Within PBEsol+D3, Sr2Al2Te5 in P-3m1 (on the lattice of Ca2Al2Te5) is found to have a calculated band gap of 0.28 eV.